First-principles data

* Al$_{2}$ScLaO$_{6}$ [I$\bar{4}$2m, No. 121]: revTPSS directionally averaged hole effective mass (harmonic mean) 1.006 m₀
* Mg$_{2}$Cd$_{2}$S$_{3}$Te [Pmmm, No. 47], at 8 GPa: DFT (LDA) DOS near E$_{F}$ (about ±0.2 eV) 0.088 states/eV per atom
* ordered ZrS0.5Se0.5Te [P3m1]: DFT (LDA) calculated VBM–CBM gap 0.00 eV
* NbHfSr$_{2}$O$_{6}$ [P4/mmm, No. 123], at 9 GPa: SevenNet-0 (machine-learned potential) atomic volume 13.3 Å³ per atom
* rock-salt lead monoselenide: PBEsol0 calculated VBM–CBM gap 1.28 eV [observed: band gap = 0.27 eV (halite)]
* ordered In$_{0.25}$Al$_{0.75}$As [Amm2, No. 38], -1.5% biaxial strain in the (010) plane, other dimensions held: PBE0@PBE calculated VBM–CBM gap 2.48 eV
* CoRh [Pm$\bar{3}$m, No. 221]: DFT-PBE DOS near E$_{F}$ (about ±0.2 eV) 1.398 states/eV per atom, average Fermi velocity 3.142 10⁵ m/s, electron spin polarization in an energy window around E$_{F}$ -76.00 %, maximum spin magnetic moment on a single atom 2.098 Bohr magnetons, total energy with respect to the CuPt structure type 87.66 meV/atom
* Co2WMoO8 [P2], -3.6% uniaxial strain along [100], other dimensions held: DFT-PBE net magnetic moment μ 0.50 μ_B/atom
* TiSiN$_{2}$O [Cm, No. 8]: DFT-PBE formation energy from the elements -1.70 eV per atom
* L12 scandium trialuminide: PET-OMat-S (machine-learned potential) atomic volume 17.3 Å³ per atom
* Al$_{4}$Ru [C2/m, No. 12], at 10 GPa: MACE-MPA-0 (machine-learned potential) atomic volume 14.1 Å³ per atom
* Fe3Pd [Pm-3m]: MS2 (remark: not the ground state; doubtful: the cells may be in different spin or electronic states, so their differences needn't come from the stated change) net magnetic moment μ 2.09 μ_B/atom